First-principles data

HF with trifluoroacetic acid, 120 °C, 1000 Pa by B3LYP-D3(BJ) (remark: the pressure is the additive's, beside 1,000 Pa of HF) => nitride-surface TS energy for the helper-assisted pathway -0.45 eV, energy of the additive-mediated transition state on the oxide surface 0.26 eV
HF with O=C(O)C(F)(F)C(F)(F)F, 235 °C, 20000 Pa by PBE-D3 (remark: the pressure is the additive's, beside 1,000 Pa of HF) => nitride-surface TS energy for the helper-assisted pathway -0.66 eV, branching fraction of the additive-assisted channel in nitride etching 0.96, energy of the additive-mediated transition state on the oxide surface 0.04 eV, log10 of the nitride removal rate by etching (nm/min) 0.75, common logarithm of the selectivity for the nitride 4.48